{"formula": "α-cristobalite SiO2(101) with a single-silanol density of 4.9 nm⁻²", "case": "band of the Si-O stretch of O bonded to Si and Sn (mixed with the Sn-O stretch of O bonded to Si and Sn; one mode per cell) at the reacting site before the step Sn-O-H* + HfCl4 → Sn-O-HfCl3* + HCl (earlier: SnCl4 binds at O-H and loses Cl as HCl, then H2O replaces the grafted group's Cl with OH, releasing HCl (three times)), 1.6 nm² surface cell", "xc": "DFT-PBEsol", "remark": "not checked against measurements; rough, from few k-points", "total in-plane IR intensity per cell (both components added) [km/mol]": 35}